Simulation summary

Task: estimate the r²SCAN+U result for orthorhombic FeIn2PuO8 (Cmmm, no. 65) (at 300 K).
Answer: percentage ratio of third-order to harmonic forces under classical thermal sampling 14, percent of heat-carrying phonon scattering due to four-phonon processes 13 and wave-like tunneling share of κL in percent 8

Q: What does r2SCAN give for tetragonal SrCa2F6 (I4/mmm, no. 139) (at 300 K)?
A: The percentage ratio of third-order to harmonic forces under classical thermal sampling is 19, the percent of heat-carrying phonon scattering due to four-phonon processes is 10 and the wave-like tunneling share of κL in percent is 9.

Task: estimate the r2SCAN result for rhombohedral YZnAsO (R-3m, no. 166) (at 300 K).
Answer: percentage ratio of third-order to harmonic forces under classical thermal sampling 18, percent of heat-carrying phonon scattering due to four-phonon processes 8 and wave-like tunneling share of κL in percent 4

Task: estimate the r²SCAN+rVV10 result for hexagonal CaAs (P-62m, no. 189) (at 600 K).
Answer: percentage ratio of third-order to harmonic forces under classical thermal sampling 30, percent of heat-carrying phonon scattering due to four-phonon processes 10 and wave-like tunneling share of κL in percent 11

Q: What does r2SCAN give for monoclinic BaCaCoN2 (C2/m, no. 12) (at 300 K)?
A: The percentage ratio of third-order to harmonic forces under classical thermal sampling is 24, the percent of heat-carrying phonon scattering due to four-phonon processes is 5 and the wave-like tunneling share of κL in percent is 3.

Task: estimate the r2SCAN result for tetragonal Ca4SbAsO (I4mm, no. 107) (at 600 K).
Answer: percentage ratio of third-order to harmonic forces under classical thermal sampling 23, percent of heat-carrying phonon scattering due to four-phonon processes 15 and wave-like tunneling share of κL in percent 14

Q: What does r2SCAN give for monoclinic MnRh2Te2Se2 (C2/m, no. 12) (at 600 K)?
A: The percentage ratio of third-order to harmonic forces under classical thermal sampling is 27, the percent of heat-carrying phonon scattering due to four-phonon processes is 11 and the wave-like tunneling share of κL in percent is 11.

Q: What does r2SCAN give for triclinic PtRhF6 (P-1, no. 2) (at 300 K)?
A: The percentage ratio of third-order to harmonic forces under classical thermal sampling is 19, the percent of heat-carrying phonon scattering due to four-phonon processes is 10 and the wave-like tunneling share of κL in percent is 3.

Q: What does r2SCAN give for rhombohedral Zn2Ga2O5 (R3m, no. 160) (at 300 K)?
A: The percentage ratio of third-order to harmonic forces under classical thermal sampling is 16, the percent of heat-carrying phonon scattering due to four-phonon processes is 7 and the wave-like tunneling share of κL in percent is 4.

Q: What does r2SCAN give for orthorhombic LaPO4 (Cmcm, no. 63) (at 300 K)?
A: The percentage ratio of third-order to harmonic forces under classical thermal sampling is 13, the percent of heat-carrying phonon scattering due to four-phonon processes is 10 and the wave-like tunneling share of κL in percent is 2.

Task: estimate the r²SCAN+rVV10 result for monoclinic InSiS3 (C2/m, no. 12) (at 300 K).
Answer: percentage ratio of third-order to harmonic forces under classical thermal sampling 16, percent of heat-carrying phonon scattering due to four-phonon processes 21 and wave-like tunneling share of κL in percent 5

Q: What does r2SCAN give for tetragonal Zn2GeSiN4 (I-4, no. 82) (at 300 K)?
A: The percentage ratio of third-order to harmonic forces under classical thermal sampling is 13, the percent of heat-carrying phonon scattering due to four-phonon processes is 4 and the wave-like tunneling share of κL in percent is 0.00.